As measured, HgTe (F-43m) has a band gap of 0.0 eV (300 K).
Task: estimate the WC result for HgTe [P3221].
Answer: calculated minimum direct band gap 0.841 eV

Q: What does DFT (r2SCAN) give for orthorhombic Cu5AgNi2 [No. 25] (-3% uniaxial strain along [100])?
A: The V/N is 11.8 Å³ per atom.

Task: estimate the DFT (LDA) result for rhombohedral HfZnO3 [No. 148].
Answer: V/N 11.0 Å³ per atom

Task: estimate the r2SCAN+rVV10 result for monoclinic Ni4TaZrTe6 [No. 6].
Answer: formation energy per atom -0.48 eV per atom

Q: What does PET-OMAD-S (machine-learned potential) give for cubic ZnCa [No. 221]?
A: The V/N is 23.5 Å³ per atom.

Task: estimate the mTASK result for orthorhombic Zn2OCl2 [No. 70].
Answer: conduction-band effective mass 0.39 m0

Task: estimate the DFT (PBEsol) result for orthorhombic AlInScAg [No. 47] (+1.5% uniaxial strain along [010]).
Answer: density of states within about 0.2 eV of the Fermi energy 0.535 states/eV per atom, average vF 5.978 10⁵ m/s, E_strained − E_unstrained 1.313 meV atom⁻¹ and uniaxial stress σ (positive in tension) 1.563 GPa

Task: estimate the DFT (PBEsol) result for cubic InCu4Ca [No. 216].
Answer: density of states within about 0.2 eV of the Fermi energy 0.460 states/eV per atom

Task: estimate the DFT (r2SCAN) result for monoclinic Bi6In3SbAs2 [No. 12].
Answer: formation energy per atom 0.09 eV per atom

Task: estimate the GW (G0W0@r2SCAN) result for monoclinic Hf2Te3OCl4 [No. 8].
Answer: calculated minimum direct band gap 2.377 eV

Task: estimate the DFT (PBEsol) result for orthorhombic Ti6CuCo5 [No. 65] (-1% biaxial strain in the (100) plane).
Answer: maximum first-shell Ti–neighbour separation r_max 2.578 Å and (100) out-of-plane strain 1.153 %

Q: What does TM give for trigonal Pb7Nb10 [No. 162]?
A: The V/N is 20.7 Å³ per atom.

Q: What does DFT (r2SCAN) give for tetragonal Al4NiPtCu2 [No. 123]?
A: The density of states within about 0.4 eV of the Fermi energy is 0.226 states/eV per atom.

Q: What does hybrid DFT (HSE06) give for monoclinic Sn2TiIn3O6 [No. 12]?
A: The V/N is 14.9 Å³ per atom.

Task: estimate the SOGGA result for monoclinic PbGaZn4Ag2Ba2 [No. 5] (-0.8% uniaxial strain along [010]).
Answer: V/N 22.7 Å³ per atom

Q: What does N12 give for L12 Co3Nb (-0.8% uniaxial strain along [001])?
A: The density of states within about 0.2 eV of the Fermi energy is 0.997 states/eV per atom, the average vF is 2.595 10⁵ m/s, the E_strained − E_unstrained is 0.453 meV atom⁻¹ and the uniaxial stress σ (positive in tension) is -2.105 GPa.